P21/c monoclinic phase of Hf0.5Zr0.5O2 with Ce dopants occupying 12.5% of cation sites, epitaxially strained to the (111) plane of the polar phase at +2% biaxial strain, in its own lowest-energy orientation, single Hf14Zr14Ce4O64 SQS
functional: HSE06 on r²SCAN+rVV10 geometries
remark: not checked against measurements
highest filled level relative to the polar Pca21 film's (aligned at the anions): -0.16 eV
lowest empty level relative to the polar Pca21 film's (aligned at the anions): 0.21 eV

amorphous ternary oxide containing gallium and zinc in a mole ratio of 1 to 5, Zn atom (bonded to 3 O; to 4 O without the defect; 3.98 Å from the defect) at interstitial H (charge +1; as a hydroxyl; nearest metals Zn at 2.4 Å, Zn at 2.5 Å, Zn at 2.6 Å, Zn at 2.6 Å and Ga at 2.8 Å)
functional: LAK on r²SCAN geometries
remark: such values missed their lab check; a learned potential made the glass
quadrupole coupling C_Q of ⁶⁷Zn: 49.3 MHz

pristine Si0.5Ge0.5(100) in the p(2×2) asymmetric-dimer configuration, one impact of a neutral 50 eV Ar atom, off-normal angle 75°, line of incidence missing Ge at 1.4 Å below the top by 1.37 Å and Si at 0.9 Å below the top by 1.78 Å, substrate at 0 K, at the time of maximum projectile force
functional: r²SCAN molecular dynamics
remark: one trajectory, not a mean
force on the projectile: 13.4 eV/Å
distance from the projectile to the nearest Ge atom: 1.91 Å
depth of the projectile (below the host's highest atom, negative above it): 0.20 Å
kinetic energy of the projectile: 43.89 eV

clean GaN(11-20), neutral S atom on N's site, 1.14 nm² cell
functional: rev-vdW-DF2//r²SCAN+rVV10
remark: r2SCAN+rVV10 missed its lab check; may include the trapping of the dopant's carrier
segregation energy from the fifth atomic layer to the top atomic layer (negative if favourable): -2.32 eV
segregation energy from the fifth atomic layer to the second atomic layer (negative if favourable): -0.88 eV
segregation energy from the fifth atomic layer to the third atomic layer (negative if favourable): -0.33 eV
segregation energy from the fifth atomic layer to the fourth atomic layer (negative if favourable): -0.05 eV

AlSb (F-43m) with S replacing 3.12% of the Sb atoms (5.4×10²⁰ cm⁻³), periodic doping, neutral charge state, lattice vectors held at pristine r2SCAN+rVV10 values, SOC off
functional: LAK on r²SCAN geometries
remark: not checked against measurements; its carriers are neither clearly free nor bound
shift of the valence band edge on doping (aligned at the host's cores): -0.054 eV
spectral weight kept by the valence band edge: 95 %
share of the valence band edge on S: 0.6 %

amorphous ternary oxide containing indium and zinc in a mole ratio of 1 to 2, Zn atom (bonded to 4 O; to 5 O without the defect; 3.36 Å from the defect) at an O vacancy (charge +2; the missing O was bonded to 2 In and 1 Zn; nearest metals In at 2.1 Å, Zn at 2.2 Å, In at 2.3 Å, Zn at 2.6 Å and Zn at 3.2 Å)
functional: HSE06 on r²SCAN geometries
remark: such values missed their lab check; a learned potential made the glass; the sign means little, as η is near 1
quadrupole coupling C_Q of ⁶⁷Zn: 16.8 MHz

interface-adjacent H interstitial in the HfO2/GaN(0001) heterostructure, 1.1 Å into the amorphous HfO2 from interface 1, the Ga face, (0001), of GaN against HfO2, bonded to 1 O at charge +1, bonded to 1 Ga + 1 Hf at charge -1
functional: TASK
remark: one site in one model; one charge is only metastable; the H stays a proton, with its electrons on the stack's own atoms; the same calculation in HSE06 missed its lab check
transition level above valence band of GaN (+1/0): 5.08 eV

Co [P63/mmc], under (0001)[1-100] shear, all other stress components relaxed
functional: RPBE
remark: not checked against measurements
engineering shear strain at the peak stress: 8.8 %

slab model of the orthorhombic Pca21 HfO2 (011) surface (free-standing, 8 cation layers), polar c axis, 3 NH substituting for O per face in a 37 Å² surface cell
functional: r²SCAN+rVV10
remark: not checked against measurements; the bare film is only metastable; it may have no barrier to the lower form; sensitive to the arrangement of H; only metastable
change in ionisation energy from the bare film (from the bulk band edge, mean of both faces): -1.00 eV

α-cristobalite SiO2(101) slab bearing 4.9 single silanols (≡Si-OH) per square nanometer of surface, band of the symmetric C-H stretch of CH2 bonded to C and Zn (one mode per cell) at the reacting site after the step Hf-O-H* + ZnEt2 → Hf-O-ZnEt* + C2H6 (earlier: HfCl4 binds at O-H and loses Cl as HCl, then H2O replaces the grafted group's Cl with OH, releasing HCl (three times)), A_cell = 1.6 nm²
functional: r²SCAN+rVV10
remark: the product may have lower forms
mean length of the stretching bonds: 1.096 Å
Cartesian force constant between the bond's two atoms (along the bond): 29.4 eV/Å²

reactant complex of the gas-phase ligand exchange Co(EtCp)2 + AlH3 → CoH(EtCp) + AlH2(EtCp), total electron spin 1/2
functional: ωB97X-D3(BJ)
entropy at 298 K and 1 bar relative to the separated reactants: -147.7 J/(mol K)
total Hirshfeld charge on the first reactant's atoms: 0.21 e
net spin population on the first reactant's atoms: 1.00

excess Co atom in non-crystalline Y2Si2O7, EF − E_VBM = Eg/2
functional: PBEsol on r²SCAN geometries
remark: not checked against measurements; a learned potential made the glass
most stable charge state: 2 e

amorphous In-Ga-Zn oxide (In:Ga:Zn = 2:1:3), H atom (neighbours In at 1.83 Å (which has 5 O), In at 2.05 Å (5 O); nearest O at 2.61 and 2.72 Å) at an O vacancy holding two H (charge 0; as two H on metals; the missing O was bonded to 4 In; nearest metals In at 2.2 Å, In at 2.3 Å, In at 2.4 Å, In at 2.8 Å and Zn at 3.0 Å)
functional: r2SCAN
remark: such values missed their lab check, which had only other elements; a learned potential made the glass
quadrupole coupling C_Q of ²H: 0.061 MHz
field-gradient asymmetry η: 0.06

clean (1-102)-oriented α-Al2O3 surface, surface O atom (bonded to H and 3 Al; donating an H bond to O; 0.1 Å above the adsorbate-free surface's top heavy atom) beside reacted acetylacetone (enol) (split into C5H7O2 (on Al) and H (on O)), θ = 0.82 nm⁻²
functional: HSE06 ΔSCF on r²SCAN+rVV10 geometries
remark: other products may be lower
core-level O 1s binding energy (from the vacuum level of the adsorbate-free surface, calibrated to one measured line): 537.91 eV
core-level O 1s binding-energy shift (relative to the substrate's own line): 2.01 eV

an extra K atom in amorphous Ta50Si20N30, relaxed from the largest voids, mean over sites
functional: r2SCAN
remark: not checked against measurements; a learned potential made the glass
solution energy (against bulk K): 3.06 eV

TaF5 adsorbed on Al-terminated Al3Ta(110) precovered with 17.2 Al per nm², 1.4 nm² cell
functional: rev-vdW-DF2
net Bader charge on the adsorbate: -1.67 e
work function change on adsorption: 0.61 eV
highest harmonic wavenumber of the adsorbate: 618 cm-1

C-type Y2O3, N on the O site next to a vacant Y site, charge -1, spin 1/2, on the Y site with 6 O at a mean 2.28 Å, about C1 symmetry, nucleus: N with 1 O at 1.38 Å and 2 Y at 2.41 to 2.55 Å, part of the defect and with the most spin
functional: HSE06
remark: this charge is never the stable one
principal ¹⁴N hyperfine value (smallest in size): -3.86 MHz
principal ¹⁴N hyperfine value (middle in size): -7.61 MHz
principal ¹⁴N hyperfine value (largest in size): 100 MHz
core-polarization part of the isotropic ¹⁴N hyperfine coupling: -35.7 MHz

initially clean W(110) surface with Cl at a coverage of 7.1 × 10¹⁴ cm⁻², recoil ejection of W from the surface, W given momentum along the outward surface normal, 10 W-W and 2 W-Cl bonds to the rest of the surface, Δz = 1.93 Å below the highest atom, 0.85 nm² cell, 0 K
functional: PBEsol on r²SCAN geometries
remark: the same calculation in r2SCAN missed its lab check on differences between elements' cohesive energies; the free atom's calculated spin isn't the real one's
frozen-atom removal energy (to take neutral W far away with every atom frozen): 10.69 eV

reaction [Fe(C6H5N3)(H2O)5]³⁺ + C6H5N3 ⇌ [Fe(C6H5N3)2(H2O)4]³⁺ + H2O in aqueous solution, ligand, in any protonation state: benzotriazole
functional: ωB97M-V/SMD//B3LYP-D4 with no outer waters
remark: this method missed its lab check; the method's mean absolute error on like measurements is 9.3 log units
log10 of the binding constant at 25 °C: 1.9
standard Gibbs energy of reaction at 25 °C: -11.0 kJ/mol

Zr-segregated Cu(111)/wz-AlN(0001) coincidence interface, Al-terminated, energetically preferred site, 0.72 nm² of interface per solute atom, 13:9 surface cells matched at 13.9°, mismatch strain of -2.2% and -2.2% taken up by AlN
functional: r2SCAN
remark: an idealized interface, with no sites tried inside the AlN
shortest Zr-Cu distance from the solute: 2.61 Å
shortest Zr-N distance from the solute: 2.79 Å
shortest Zr-Al distance from the solute: 2.89 Å
Hirshfeld magnetic moment of the Zr solute: 0.00 μB
Voronoi volume of the Zr solute: 14.0 Å³

rutile SnO2 [P42/mnm], Ca on Sn's site, net spin 1 μB at charge -1 and 0 μB at charge -2
functional: HSE06
remark: the carrier changes its orbital on the way; from an extrapolated curve; such barriers missed their lab check, and real ones can be far lower
classical capture barrier from the configuration-coordinate curves (hole capture at charge -2): 0.00 eV

hydroxylated monoclinic-phase ZrO2(-111) slab with 2.3 on-top OH, 2.3 bridging OH and 2.3 H2O per nm², reaction O-H* + ZnEt2 → O-ZnEt* + C2H6 (first ligand exchange), lateral cell area of 1.33 nm²
functional: r²SCAN+rVV10
zero-point correction to the adsorption energy before reaction: 0.00 eV

gaseous SeHPh, name: hydrido(phenyl)selenium
functional: G0W0@ωB97X-D3(BJ)//ωB97X-D3(BJ)
binding energy of occupied level 1 (counted from the highest, with levels of like energy grouped): 8.2 eV
binding energy of occupied level 2 (counted from the highest, with levels of like energy grouped): 9.4 eV
binding energy of occupied level 3 (counted from the highest, with levels of like energy grouped): 10.4 eV
binding energy of occupied level 4 (counted from the highest, with levels of like energy grouped): 11.5 eV
binding energy of occupied level 5 (counted from the highest, with levels of like energy grouped): 12.5 eV
binding energy of occupied level 6 (counted from the highest, with levels of like energy grouped): 13.0 eV

a bilayer of BiTeBr (Te-Bi-Br from the bottom) on BiTeBr (Br-Bi-Te from the bottom) midway between AcB CaB and AcB AbC stacking, sites lettered from the bottom, anions in capitals
functional: LDA
remark: not checked against measurements
energy relative to AcB CaB stacking: 31.73 meV per unit cell
interlayer spacing between the facing atomic planes: 3.113 Å